| Formula | Space group | Functional | V/N [Å³/atom] |
|---|---|---|---|
| V3PtC | Imma, orthorhombic | r2SCAN meta-GGA | 12 |